Simulation summary

r2SCAN with spin–orbit coupling predicts that LaNi2Sn2 (P4/nmm, #129) (cell and coordinates from the r²SCAN meta-GGA) has a mean Fermi velocity of 4.98 ×10⁵ m/s.